First-principles data

Na2PbSnCl6 (#146) by r2SCAN -> computed band gap 3.73 eV
Li2HgSnSeTe3 (#8) by r2SCAN -> computed band gap 0.84 eV
MnRhPtIn (#216) by HSE06 -> computed band gap 0.00 eV
trigonal Se (P3121), +3.38% shear strain between [0001] and [1-100] by HSE06+D3(BJ) -> computed band gap 1.38 eV [lab value: unstrained Se (P3121): band gap = 1.8 eV (0 K)]
Sn5Ge2Si3 (#160) by MS1 -> computed band gap 0.00 eV
Mg4Pt2SnGe (P-6m2) by HSE12 -> computed band gap 0.00 eV
InAlSe2 (P-1) by LDA -> computed band gap 0.53 eV
ZrV2S3Se3 (#156) by r2SCAN -> computed band gap 0.00 eV